First-principles data

Q: What does r2SCAN give for Ir2MnTi3 (space group #123)?
A: The plasma energy ħω_p is 3.91 eV, the √⟨v_F²⟩ is 3.30 ×10⁵ m/s, the ρ_0λ product is 11.7 ×10⁻¹⁶ Ω m², the lowest Drude plasma frequency is 2.56 eV, the ω_p,max is 4.44 eV and the figure of merit ρλ along the optimal transport axis is 9.11 ×10⁻¹⁶ Ω m².

Task: estimate the r2SCAN result for NiZrP2 (space group #129).
Answer: plasma energy ħω_p 3.73 eV, √⟨v_F²⟩ 5.72 ×10⁵ m/s, ρ_0λ product 21.7 ×10⁻¹⁶ Ω m², lowest Drude plasma frequency 2.13 eV, ω_p,max 4.32 eV and figure of merit ρλ along the optimal transport axis 16.4 ×10⁻¹⁶ Ω m²

Q: What does r2SCAN give for MgMnPt6 (space group P4/mmm)?
A: The plasma energy ħω_p is 5.72 eV, the √⟨v_F²⟩ is 4.94 ×10⁵ m/s, the ρ_0λ product is 8.05 ×10⁻¹⁶ Ω m², the lowest Drude plasma frequency is 5.62 eV, the ω_p,max is 5.78 eV and the figure of merit ρλ along the optimal transport axis is 7.98 ×10⁻¹⁶ Ω m².

Q: What does r2SCAN give for ZnCuNiTi (space group #216)?
A: The plasma energy ħω_p is 4.19 eV, the √⟨v_F²⟩ is 3.30 ×10⁵ m/s and the ρ_0λ product is 9.80 ×10⁻¹⁶ Ω m².

Q: What does r2SCAN give for Hf4S (space group #13)?
A: The plasma energy ħω_p is 2.58 eV, the √⟨v_F²⟩ is 3.20 ×10⁵ m/s, the ρ_0λ product is 25.0 ×10⁻¹⁶ Ω m², the lowest Drude plasma frequency is 2.36 eV, the ω_p,max is 2.90 eV and the figure of merit ρλ along the optimal transport axis is 19.5 ×10⁻¹⁶ Ω m².

Q: What does r2SCAN give for ZnAg5 (space group #167)?
A: The plasma energy ħω_p is 7.85 eV, the √⟨v_F²⟩ is 12.3 ×10⁵ m/s, the ρ_0λ product is 10.2 ×10⁻¹⁶ Ω m², the lowest Drude plasma frequency is 7.76 eV, the ω_p,max is 8.02 eV and the figure of merit ρλ along the optimal transport axis is 10.1 ×10⁻¹⁶ Ω m².

Q: What does r2SCAN give for CuCeLaS4 (space group #11)?
A: The plasma energy ħω_p is 2.65 eV, the √⟨v_F²⟩ is 3.91 ×10⁵ m/s, the ρ_0λ product is 46.0 ×10⁻¹⁶ Ω m², the lowest Drude plasma frequency is 0.12 eV, the ω_p,max is 4.59 eV and the figure of merit ρλ along the optimal transport axis is 15.5 ×10⁻¹⁶ Ω m².

Task: estimate the r2SCAN result for Ni3Y2Ge (space group #166).
Answer: plasma energy ħω_p 4.32 eV, √⟨v_F²⟩ 4.53 ×10⁵ m/s, ρ_0λ product 12.5 ×10⁻¹⁶ Ω m², lowest Drude plasma frequency 3.79 eV, ω_p,max 5.21 eV and figure of merit ρλ along the optimal transport axis 9.47 ×10⁻¹⁶ Ω m²

Task: estimate the r2SCAN result for GaZn2SiAs4 (space group #121).
Answer: plasma energy ħω_p 3.30 eV, √⟨v_F²⟩ 5.06 ×10⁵ m/s, ρ_0λ product 24.1 ×10⁻¹⁶ Ω m², lowest Drude plasma frequency 2.76 eV, ω_p,max 3.54 eV and figure of merit ρλ along the optimal transport axis 21.4 ×10⁻¹⁶ Ω m²

Task: estimate the r2SCAN result for PdNi2Sc5 (space group #140).
Answer: plasma energy ħω_p 1.84 eV, √⟨v_F²⟩ 1.70 ×10⁵ m/s, ρ_0λ product 28.0 ×10⁻¹⁶ Ω m², lowest Drude plasma frequency 1.83 eV, ω_p,max 1.85 eV and figure of merit ρλ along the optimal transport axis 26.7 ×10⁻¹⁶ Ω m²

Q: What does r2SCAN give for InGa5Sn (space group P4/mmm)?
A: The plasma energy ħω_p is 8.73 eV, the √⟨v_F²⟩ is 12.4 ×10⁵ m/s, the ρ_0λ product is 8.38 ×10⁻¹⁶ Ω m², the lowest Drude plasma frequency is 8.65 eV, the ω_p,max is 8.77 eV and the figure of merit ρλ along the optimal transport axis is 8.34 ×10⁻¹⁶ Ω m².

Task: estimate the r2SCAN result for Ca3Mg2Ni13 (space group R-3m).
Answer: plasma energy ħω_p 3.05 eV, √⟨v_F²⟩ 2.61 ×10⁵ m/s, ρ_0λ product 15.6 ×10⁻¹⁶ Ω m², lowest Drude plasma frequency 2.62 eV, ω_p,max 3.25 eV and figure of merit ρλ along the optimal transport axis 14.3 ×10⁻¹⁶ Ω m²

Task: estimate the r2SCAN result for Ga2Pt9Mg (space group #123).
Answer: plasma energy ħω_p 4.54 eV, √⟨v_F²⟩ 4.08 ×10⁵ m/s, ρ_0λ product 10.6 ×10⁻¹⁶ Ω m², lowest Drude plasma frequency 4.08 eV, ω_p,max 4.75 eV and figure of merit ρλ along the optimal transport axis 9.67 ×10⁻¹⁶ Ω m²

Q: What does r2SCAN give for Ni2La2AsP (space group #187)?
A: The plasma energy ħω_p is 2.65 eV, the √⟨v_F²⟩ is 3.96 ×10⁵ m/s, the ρ_0λ product is 28.5 ×10⁻¹⁶ Ω m², the lowest Drude plasma frequency is 1.73 eV, the ω_p,max is 3.01 eV and the figure of merit ρλ along the optimal transport axis is 22.8 ×10⁻¹⁶ Ω m².

Task: estimate the r2SCAN result for Cr3ZrGe2 (space group #194).
Answer: plasma energy ħω_p 1.79 eV, √⟨v_F²⟩ 2.16 ×10⁵ m/s, ρ_0λ product 37.1 ×10⁻¹⁶ Ω m², lowest Drude plasma frequency 1.75 eV, ω_p,max 1.85 eV and figure of merit ρλ along the optimal transport axis 36.0 ×10⁻¹⁶ Ω m²

Task: estimate the r2SCAN result for Y3RhCu2 (space group P4/mmm).
Answer: plasma energy ħω_p 4.46 eV, √⟨v_F²⟩ 4.83 ×10⁵ m/s, ρ_0λ product 13.3 ×10⁻¹⁶ Ω m², lowest Drude plasma frequency 3.56 eV, ω_p,max 4.85 eV and figure of merit ρλ along the optimal transport axis 11.4 ×10⁻¹⁶ Ω m²

Task: estimate the r2SCAN result for IrLa2Si3 (space group #191).
Answer: plasma energy ħω_p 2.69 eV, √⟨v_F²⟩ 4.32 ×10⁵ m/s, ρ_0λ product 31.5 ×10⁻¹⁶ Ω m², lowest Drude plasma frequency 2.66 eV, ω_p,max 2.74 eV and figure of merit ρλ along the optimal transport axis 27.2 ×10⁻¹⁶ Ω m²

Q: What does r2SCAN give for Co2Y3Ge4 (space group #12)?
A: The plasma energy ħω_p is 2.13 eV, the √⟨v_F²⟩ is 2.68 ×10⁵ m/s, the ρ_0λ product is 31.8 ×10⁻¹⁶ Ω m², the lowest Drude plasma frequency is 1.67 eV, the ω_p,max is 2.49 eV and the figure of merit ρλ along the optimal transport axis is 24.6 ×10⁻¹⁶ Ω m².

Task: estimate the r2SCAN result for Mo3Nb2Ta (space group #123).
Answer: plasma energy ħω_p 7.75 eV, √⟨v_F²⟩ 8.39 ×10⁵ m/s, ρ_0λ product 7.21 ×10⁻¹⁶ Ω m², lowest Drude plasma frequency 7.07 eV, ω_p,max 8.07 eV and figure of merit ρλ along the optimal transport axis 6.69 ×10⁻¹⁶ Ω m²

Task: estimate the r2SCAN result for AgBa2Si (space group #38).
Answer: plasma energy ħω_p 1.91 eV, √⟨v_F²⟩ 2.79 ×10⁵ m/s, ρ_0λ product 40.9 ×10⁻¹⁶ Ω m², lowest Drude plasma frequency 1.17 eV, ω_p,max 2.70 eV and figure of merit ρλ along the optimal transport axis 22.7 ×10⁻¹⁶ Ω m²

Q: What does r2SCAN give for Ba3Ni2Ga9 (space group Immm)?
A: The plasma energy ħω_p is 3.11 eV, the √⟨v_F²⟩ is 4.47 ×10⁵ m/s, the ρ_0λ product is 25.1 ×10⁻¹⁶ Ω m², the lowest Drude plasma frequency is 2.63 eV, the ω_p,max is 3.85 eV and the figure of merit ρλ along the optimal transport axis is 17.5 ×10⁻¹⁶ Ω m².

Q: What does r2SCAN give for MnMgLaSi2 (space group #119)?
A: The plasma energy ħω_p is 3.18 eV, the √⟨v_F²⟩ is 5.28 ×10⁵ m/s, the ρ_0λ product is 27.4 ×10⁻¹⁶ Ω m², the lowest Drude plasma frequency is 2.94 eV, the ω_p,max is 3.59 eV and the figure of merit ρλ along the optimal transport axis is 19.6 ×10⁻¹⁶ Ω m².

Task: estimate the r2SCAN result for ZnAg2Sr (space group #63).
Answer: plasma energy ħω_p 4.47 eV, √⟨v_F²⟩ 7.05 ×10⁵ m/s, ρ_0λ product 18.5 ×10⁻¹⁶ Ω m², lowest Drude plasma frequency 4.26 eV, ω_p,max 4.63 eV and figure of merit ρλ along the optimal transport axis 16.6 ×10⁻¹⁶ Ω m²

Task: estimate the r2SCAN result for PtSr (space group #63).
Answer: plasma energy ħω_p 1.57 eV, √⟨v_F²⟩ 4.14 ×10⁵ m/s, ρ_0λ product 96.4 ×10⁻¹⁶ Ω m², lowest Drude plasma frequency 1.03 eV, ω_p,max 1.91 eV and figure of merit ρλ along the optimal transport axis 61.7 ×10⁻¹⁶ Ω m²

Q: What does r2SCAN give for ZnAuPdZr (space group #216)?
A: The plasma energy ħω_p is 5.37 eV, the √⟨v_F²⟩ is 5.70 ×10⁵ m/s and the ρ_0λ product is 10.2 ×10⁻¹⁶ Ω m².

Task: estimate the r2SCAN result for PdSrBa3 (space group #221).
Answer: plasma energy ħω_p 2.46 eV, √⟨v_F²⟩ 4.08 ×10⁵ m/s and ρ_0λ product 34.1 ×10⁻¹⁶ Ω m²

Task: estimate the r2SCAN result for Sc6In5Al (space group Cmmm).
Answer: plasma energy ħω_p 3.76 eV, √⟨v_F²⟩ 4.63 ×10⁵ m/s, ρ_0λ product 18.0 ×10⁻¹⁶ Ω m², lowest Drude plasma frequency 3.67 eV, ω_p,max 3.87 eV and figure of merit ρλ along the optimal transport axis 17.0 ×10⁻¹⁶ Ω m²

Q: What does r2SCAN give for AgPd6Co (space group #123)?
A: The plasma energy ħω_p is 4.28 eV, the √⟨v_F²⟩ is 3.11 ×10⁵ m/s, the ρ_0λ product is 10.8 ×10⁻¹⁶ Ω m², the lowest Drude plasma frequency is 3.22 eV, the ω_p,max is 4.73 eV and the figure of merit ρλ along the optimal transport axis is 9.20 ×10⁻¹⁶ Ω m².

Q: What does r²SCAN+U give for BiCoRhO6 (space group P312)?
A: The plasma energy ħω_p is 2.08 eV, the √⟨v_F²⟩ is 2.27 ×10⁵ m/s, the ρ_0λ product is 30.3 ×10⁻¹⁶ Ω m², the lowest Drude plasma frequency is 1.57 eV, the ω_p,max is 2.85 eV and the figure of merit ρλ along the optimal transport axis is 16.2 ×10⁻¹⁶ Ω m².

Task: estimate the r²SCAN+rVV10 result for RhTe2S6 (space group #12).
Answer: plasma energy ħω_p 1.46 eV, √⟨v_F²⟩ 3.42 ×10⁵ m/s, ρ_0λ product 81.0 ×10⁻¹⁶ Ω m², lowest Drude plasma frequency 0.67 eV, ω_p,max 2.20 eV and figure of merit ρλ along the optimal transport axis 37.0 ×10⁻¹⁶ Ω m²

Task: estimate the r2SCAN result for GaTaTiN (space group #187).
Answer: plasma energy ħω_p 4.29 eV, √⟨v_F²⟩ 4.44 ×10⁵ m/s, ρ_0λ product 12.4 ×10⁻¹⁶ Ω m², lowest Drude plasma frequency 2.46 eV, ω_p,max 4.96 eV and figure of merit ρλ along the optimal transport axis 9.41 ×10⁻¹⁶ Ω m²

Task: estimate the r2SCAN result for La5YMg2 (space group I4/mmm).
Answer: plasma energy ħω_p 3.09 eV, √⟨v_F²⟩ 3.26 ×10⁵ m/s, ρ_0λ product 18.8 ×10⁻¹⁶ Ω m², lowest Drude plasma frequency 2.86 eV, ω_p,max 3.19 eV and figure of merit ρλ along the optimal transport axis 18.4 ×10⁻¹⁶ Ω m²